DFT results

## W-Ru-Ir compound WRuIr2 in Ama2
SevenNet-l3i5 (machine-learned potential) results
cell volume per atom: 14.7 A^3/atom

## wurtzite-derived N3PZn2, [100] axis strained by +2%, remaining dimensions unchanged
DFT-r2SCAN results
strain energy: 4.375 meV/atom
uniaxial stress σ (positive in tension): 6.625 GPa